Simulation summary

formula  space group  case  theory  remark  result
LiH4PCO3  P21/c  ε_[010] = +2.4%, uniaxial  rVV10  -  mean electron effective mass 0.60 m_e
As2NbTa  Imm2  (001) in-plane biaxial strain of +2.4%  PBEsol  -  lowest optical phonon at the zone centre (negative if imaginary) 128.8 cm⁻¹
Ba2GeS3  C2/c  -  SOGGA  doubtful  refractive index at 193 nm 1.736
LiNbRhTl  F-43m  -  r²SCAN  -  lowest optical phonon at the zone centre (negative if imaginary) 150.9 cm⁻¹
Ag2AlTi  P4/mmm  -  r²SCAN  doubtful  spin polarisation near the Fermi level 10.12 %; elastic constant C12 84.56 GPa
BaCu3O5Sr  Pm  -  r²SCAN  -  volume 14.1 Å³/atom
Hf5Al2N3  R-3m  -  N12  -  formation energy -1.20 eV/atom
C22F14  P21/c  (010) in-plane biaxial strain of -3%  LDA  -  mean electron effective mass 3.02 m_e
MnNbTa  Imma  antiferromagnetic order between adjacent (100) planes  PBEsol  -  density 11.79 g/cm³; mean distance to the nearest neighbour 2.607 Å
Bi2MgMn4Pd8Zn  C2/m  -  PBEsol  -  formation energy -0.23 eV/atom
SeTe2Zn3  C222  (001) in-plane biaxial strain of -0.75%  HSE06  -  lattice constant a 4.234 Å; lattice constant b 7.138 Å; lattice constant c 9.564 Å; density 6.093 g/cm³; mean distance to the nearest neighbour 2.603 Å; shortest distance from Zn to its first shell of neighbours 2.545 Å
Mg2SnTe3  P-3m1  -  MACE-MPA-0 (machine-learned potential)  without LO-TO splitting  highest zone-center phonon frequency 230 cm-1
CaO6PbSn2  Fm-3m  -  SevenNet-l3i5 (machine-learned potential)  -  shear modulus (Hill average) 81.50 GPa; Young's modulus (Hill average) 205.9 GPa; energy relative to the P4/mmm structure 3.96 meV/atom; Poisson's ratio (Hill average) 0.263; longitudinal speed of sound in a polycrystal 6.012 km/s; transverse speed of sound in a polycrystal 3.409 km/s
C12H4F4Br2O2  P-1  -  HSE06+D3(BJ)  doubtful  mean electron effective mass 2.27 m_e
Co4Ni5Pt  Amm2  +5.4% shear strain between [100] and [001]  PBEsol  -  theoretical band gap 0.00 eV
O2Sn  -  2D sheet  LDA  -  hole mass (harmonic mean over directions) 3.397 m_e; mean in-plane Young's modulus of the sheet 130.2 N/m
O5PbSr4  C2/m  -  r²SCAN  doubtful  mean electron effective mass 1.59 m_e
K2NiF4-type Ca2GeO4  I4/mmm  +1.5% biaxial strain in the (100) plane, other dimensions held  HSE06  -  theoretical band gap 4.78 eV
C3H3BrN2O3  P21/m  +1% biaxial strain in the (001) plane, other dimensions held  HISS  doubtful  hole mass (harmonic mean over directions) 2.716 m_e
Mo2Re2SSe7  Cm  ε_[001] = +1.6%, uniaxial  rev-vdW-DF2  -  density of states within about 0.4 eV of the Fermi level 0.191 states/eV per atom; energy relative to the unstrained cell 2.178 meV/atom; uniaxial stress, positive in tension 2.220 GPa
AsC2Mn4Sn  P-6m2  -  vdW-DF2  not the ground state  net magnetic moment 1.00 μB/atom
Ti3Ru4Ni2Al3  P-3m1  P-3m1 order with 67% unlike pairs  HSE06  -  density of states within about 0.4 eV of the Fermi level 0.354 states/eV per atom
ZrSi2GeO8  Cm  -  r²SCAN  -  hole mass (harmonic mean over directions) 2.545 m_e
CuGa2Zn  Cmcm  -3% (010) biaxial strain, out-of-plane dimension fixed  r²SCAN  -  mean distance to the nearest neighbour 2.453 Å; shortest distance from Cu to its first shell of neighbours 2.453 Å; longest distance from Cu to its first shell of neighbours 2.623 Å